Ag2InAlSe4 (I-4), In on Ag's site, site 2a at 0 0 0 by r2SCAN+rVV10 with HSE06 band edges → unpaired-electron count n_unp at a net charge of +2 0.00, unpaired-electron count n_unp at a net charge of +1 1, unpaired-electron count n_unp at a net charge of 0 0.00